Calculated properties

Formula, Space group, Method, Remark, Result
Nb10C7, C2/m, r2SCAN meta-GGA, -, σ_abs/V for a small spherical nanoparticle in water at λ = 400–700 nm 12 μm²/μm³; σ_abs/V for a small spherical nanoparticle in water at λ = 700–1350 nm 4.6 μm²/μm³
NaCdVO4, Cmcm, r2SCAN meta-GGA, -, CBM effective mass 3.70 m0
CuUO4, "P2_1/c, monoclinic", r2SCAN meta-GGA, -, bulk modulus B 119 GPa
Sc3NiRu2Ga3, P-62m, r2SCAN meta-GGA, -, average Bader volume per Sc atom 10.6 Å³; average Bader volume per Ni atom 16.0 Å³; average Bader volume per Ru atom 23.4 Å³; average Bader volume per Ga atom 16.8 Å³
Mg4RhSn2, "Cmmm, orthorhombic", r2SCAN meta-GGA, "metallic, and in good metals electrons carry most of the heat", B/G ratio 1.75; longitudinal speed of sound 4.87 km/s; transverse elastic wave velocity v_t 2.77 km/s; average sound velocity 3.08 km/s; Debye temperature (Θ_D) 333 K; glass limit of κ_lat 0.76 W/(m·K)
HgCo2Cl6, "C2/c, monoclinic", r2SCAN+U+rVV10, -, average Bader volume per Hg atom 21.4 Å³; average Bader volume per Co atom 12.8 Å³; average Bader volume per Cl atom 29.7 Å³
ScTiCoRu, F-43m, r2SCAN meta-GGA, -, ε_2^inter(0.5 eV) 43; ε_2^inter(0.75 eV) 42; ε_2^inter(1 eV) 29; ε_2^inter(1.25 eV) 25; ε_2^inter(1.5 eV) 24; ε_2^inter(2 eV) 24
PuSeS, "P2_1/c, monoclinic", r2SCAN meta-GGA, -, Pu 6d PDOS per atom integrated over occupied states 2.0; Pu 5f PDOS per atom integrated over occupied states 5.3; occupied Pu 5f band center relative to the Fermi level -1.24 eV; Se 4p PDOS per atom integrated over occupied states 4.1; occupied Se 4p band center relative to the Fermi level -3.79 eV; S 3p PDOS per atom integrated over occupied states 4.5
TlCdVCl6, "C2/c, monoclinic", r2SCAN+U+rVV10, -, CBM effective mass 9.60 m0
CaLaY2Fe, "P4/mmm, tetragonal", r2SCAN meta-GGA, -, partial DOS of Ca 3d states at E_F per eV and Ca atom 0.50; partial DOS of La 5d states at E_F per eV and La atom 0.83; partial DOS of La 4f states at E_F per eV and La atom 0.083; partial DOS of Y 4d states at E_F per eV and Y atom 0.68; partial DOS of Fe 3d states at E_F per eV and Fe atom 0.33
Ac(OH)2Cl, "P2_1/m, monoclinic", r2SCAN meta-GGA, -, "H 1s PDOS per atom integrated over occupied states 0.3; hydrogen 1s band centre (filled states only, valence band top at zero) -4.82 eV; Cl 3p PDOS per atom integrated over occupied states 5.4; chlorine 3p band centre (filled states only, valence band top at zero) -1.34 eV"
Hf3Pd4Bi2Sb2, "I-42m, tetragonal", r2SCAN meta-GGA, -, B/G ratio 2.55; longitudinal speed of sound 3.97 km/s; transverse elastic wave velocity v_t 2.01 km/s; average sound velocity 2.26 km/s; Debye temperature (Θ_D) 235 K; glass limit of κ_lat 0.54 W/(m·K)
Sr3BiRhO6, R-3c, r2SCAN meta-GGA, -, electric field gradient (EFG) V_zz at strontium nuclei -4.56 ×10²¹ V/m²; EFG asymmetry parameter η at the Sr site 0.57; magnitude of e²qQ/h at the Sr site 33.7 MHz; highest ν_NQR(Sr) 5.46 MHz; electric field gradient (EFG) V_zz at bismuth nuclei 3.40 ×10²¹ V/m²; EFG asymmetry parameter η at the Bi site 0.00
KNaCe2S4, "Imma, orthorhombic", r2SCAN+rVV10, -, hull distance 19 meV atom⁻¹; cohesive energy 4.97 eV atom⁻¹; ρ_calc 3.71 g/cm3
Bi3In3Se8, "R-3m, rhombohedral", r2SCAN+rVV10, -, elastic stiffness constant C11 69.9 GPa; elastic stiffness constant C12 54.5 GPa; elastic stiffness constant C13 43.6 GPa; elastic stiffness constant C33 56.0 GPa; elastic stiffness constant C44 9.9 GPa; elastic stiffness constant C14 2.3 GPa
RbCuVCl6, "C2, monoclinic", HSE06 hybrid DFT, -, computed E_gap 2.52 eV